KMo3S3 in P63/m by r2SCAN+rVV10 => formation enthalpy -0.94 eV/atom
Na<sub>3</sub>VO<sub>4</sub> (trisodium vanadate) in No. 31, without spin polarization by DFT-r2SCAN => formation enthalpy -2.34 eV/atom [observed: Na3VO4 (phase not stated): formation enthalpy = -1756 kJ/mol (298 K)]
intermetallic Hf<sub>2</sub>Re<sub>3</sub>Ir in No. 194 by DFT-r2SCAN => formation enthalpy -0.53 eV/atom
RaIBr in No. 62 by r2SCAN+rVV10 => formation enthalpy -2.33 eV/atom